crystal	space group	case	functional	remark	result
unmodified AlN (10-10) surface	-	ordered monolayer of the alcohol C18H38O (R-OH → RO* + H*, R = octadecyl, H* on a surface anion), 3.24 molecules per nm², 1 per cell	BEEF-vdW on rev-vdW-DF2 geometries	not checked against measurements	reaction energy per molecule (from the uncoated surface and the gas, negative if favourable) -4.18 eV
ZrO2(-111) (monoclinic, hydroxylated, bridging OH at 4.5 nm⁻²)	-	surface Zr atom (bonded to 6 O, and to O of the adsorbate; 1.6 Å below the adsorbate-free surface's top heavy atom) beside adsorbed atomic O, coverage 0.75 per nm²	PBEsol ΔSCF on r2SCAN+rVV10 geometries	its lab check passed, but had no case like this; its calibration, in a metal, may not carry over; a bond of the surface opens; less sure for a transition metal in a compound	core-level Zr 3d5/2 binding energy (from the vacuum level of the adsorbate-free surface, calibrated to one measured line) 185.73 eV
AlTi2C	No. 194	interstitial Cl diffusion, at the highest saddle for diffusion in three dimensions, Cl next to 3 Ti and 3 Al, host C displaced off the lattice sites	r²SCAN	-	Bader charge of Cl -1.29 e; Bader volume of Cl 18.7 Å³
an O vacancy with added H near the interface of Al2O3 on GaN(0001)	-	1.1 Å into the amorphous Al2O3 from interface 1, the Ga face, (0001), of GaN against Al2O3	HSE	one site in one model; includes a wider rearrangement of the stack; a lower structure may be missing; the passivant doesn't stay bonded at the defect; not checked against measurements	binding energy (positive if bound) relative to interstitial H 5.1 Å into the amorphous Al2O3 (Fermi level at the VBM of GaN) -1.39 eV
Si2CN4	No. 41	substitutional Pt impurity at the Si site, with the pure elements as reservoirs	HSE	a hybrid suits this metal reservoir poorly; not checked against measurements	formation energy with Fermi level at valence band top (charge -3) 18.25 eV; formation energy with Fermi level at valence band top (charge -4) 23.56 eV
isolated Cl adatom on the bare Si–O–Si-reconstructed α-quartz SiO2(0001) slab	-	-	transition-state theory on r2SCAN+rVV10	this method missed its lab check on barriers; the search for paths was incomplete; the prefactor is assumed, and may be tenfold off; only a scale, as the barrier is under 3 kT	rate per path of hopping in the second easiest direction (25 °C) 3.2e+11 s⁻¹; rate per path of hopping in the second easiest direction (100 °C) 7.3e+11 s⁻¹; rate per path of hopping in the second easiest direction (250 °C) 2e+12 s⁻¹; rate per path of hopping in the second easiest direction (400 °C) 3.8e+12 s⁻¹
sapphire (Al2O3)	-	substitutional Y impurity at the Al site adjacent to a substitutional C impurity at the O site, charge +3, spin 1/2, about C1 symmetry, nucleus: O with 4 Al at 1.84 to 1.96 Å, 2.52 Å from the atom with the most spin	PBEsol on HSE06 geometries	the sign means little, as η is near 1	quadrupole coupling eQVzz/h of ¹⁷O 1.93 MHz
O-site N near the a-Al2O3/a-InGa3Zn2O8 interface	-	0.2 Å into the amorphous InGa3Zn2O8 from interface 1, at a site bonded to 1 Al + 1 Ga + 1 Zn, Fermi level at the VBM of amorphous InGa3Zn2O8, against N2 molecules and O2 molecules	HSE	one site in one model; a nearby site is lower; a lower state of another sort isn't counted; includes a wider rearrangement of the stack; not converged with the cell's size; an unsure charge correction; its depth differs with its charge; not checked against measurements	formation energy (charge +5) -3.64 eV